First-principles data

pyrite FeS2 [Pa-3], P = 10 GPa / HSE06 / calculated minimum direct band gap 1.778 eV
AlBP2 [P3m1], +1.5% [1-100] uniaxial strain / PBE / calculated minimum direct band gap 1.061 eV